Computed values

polar o-ZrO$_{2}$ with 12.5% of the cations replaced by Ce ((111) film, +2% biaxial strain, Zr$_{28}$Ce$_{4}$O$_{64}$ SQS cell, homogeneous polarization switching via the tetragonal phase) was studied in DFT-PBEsol (remark: the same calculation in r2SCAN+rVV10 missed its lab check; probably an upper bound; real films switch at far lower fields), where its intrinsic E$_{c}$ from the steepest slope of the path (forward) equals 4.7 MV/cm and its intrinsic coercive field from the maximum slope of the switching path, backward equals 4.5 MV/cm.